DFT results

* subsurface oxygen occupying an interstitial position in Rh(111), the most weakly bound atom of an adsorbed layer of 10.6 O atoms/nm² (6 per cell), with the others left on the surface, most stable site 2.15 to 4.3 Å deep: rev-vdW-DF2 max. host atom displacement (combined effect of all O in the cell) 0.53 Å, host deformation energy E_def (per cell, all O atoms combined) 2.28 eV
* O at a subsurface interstitial site of Al-terminated Al3Ti(110), the most weakly bound atom of an adsorbed layer of 10.0 O atoms/nm² (7 per cell), with the others left on the surface, most stable site up to 2.15 Å deep: rev-vdW-DF2 (remark: the layer reconstructs the surface, and other reconstructions may be lower; metastable, as a structure with another adatom moved lies lower) max. host atom displacement (combined effect of all O in the cell) 0.84 Å, host deformation energy E_def (per cell, all O atoms combined) 1.94 eV
* P at a subsurface interstitial site of Al-terminated Al3Ta(110), 1.4 P atoms/nm², most stable site 2.15 to 5 Å deep: rev-vdW-DF2 (remark: metastable, as a structure with a displaced host atom lies over 1 eV lower) maximum displacement of the host atoms 0.59 Å, host-lattice strain energy 3.20 eV
* O(ads) on the (Al,Ir)-terminated (110) face of IrAl, the most weakly bound atom of an adsorbed layer of 9.8 O atoms/nm² (5 per cell), with the others left on the surface, most stable site: rev-vdW-DF2 max. host atom displacement (combined effect of all O in the cell) 0.95 Å, host deformation energy E_def (per cell, all O atoms combined) 2.31 eV
* subsurface fluorine occupying an interstitial position in Ir(111), the most weakly bound atom of an adsorbed layer of 5.2 F atoms/nm² (3 per cell), with the others left on the surface, most stable site 2.15 to 4.3 Å deep: rev-vdW-DF2 (remark: metastable, as a structure with a displaced host atom lies over 1 eV lower) max. host atom displacement (combined effect of all F in the cell) 0.66 Å, host deformation energy E_def (per cell, all F atoms combined) 3.31 eV
* S absorbed interstitially just under the Si-terminated (112) surface of MoSi2 (tetragonal), 1.2 S atoms/nm², most stable site up to 2.15 Å deep: rev-vdW-DF2 (remark: metastable, as a structure with a displaced host atom lies over 1 eV lower) maximum displacement of the host atoms 1.07 Å, host-lattice strain energy 4.51 eV
* the transition state for diffusion of O into the Al-terminated γ-TiAl(110) surface, indices of the four-atom cell, 1.5 O atoms/nm², between its most stable site on the surface and that up to 2.15 Å deep: rev-vdW-DF2 maximum displacement of the host atoms 0.59 Å, host-lattice strain energy 1.01 eV
* interstitially dissolved O in the subsurface region of CoSi(100) terminated by Co and Si, 1.3 O atoms/nm², most stable site up to 2.15 Å deep: rev-vdW-DF2 maximum displacement of the host atoms 0.60 Å, host-lattice strain energy 1.49 eV
* interstitially dissolved O in the subsurface region of NiAl(110) terminated by Al and Ni, the most weakly bound atom of an adsorbed layer of 5.7 O atoms/nm² (4 per cell), with the others left on the surface, most stable site up to 2.15 Å deep: rev-vdW-DF2 max. host atom displacement (combined effect of all O in the cell) 0.52 Å, host deformation energy E_def (per cell, all O atoms combined) 1.66 eV
* interstitially dissolved F in the subsurface region of NiSi(111) terminated by Ni and Si, axes b < a < c, the most weakly bound atom of an adsorbed layer of 10.4 F atoms/nm² (8 per cell), with the others left on the surface, most stable site up to 2.15 Å deep: rev-vdW-DF2 (remark: metastable, as a structure with another adatom moved lies lower) max. host atom displacement (combined effect of all F in the cell) 0.92 Å, host deformation energy E_def (per cell, all F atoms combined) 3.35 eV
* transition-state structure for O diffusing into the Ru(10-10) slab, 1.4 O atoms/nm², between its most stable site on the surface and that up to 2.15 Å deep: rev-vdW-DF2 maximum displacement of the host atoms 0.52 Å, host-lattice strain energy 2.24 eV
* subsurface hydrogen occupying an interstitial position in Pd(100), 1.6 H atoms/nm², most stable site up to 2.15 Å deep: rev-vdW-DF2 maximum displacement of the host atoms 0.19 Å, host-lattice strain energy 0.19 eV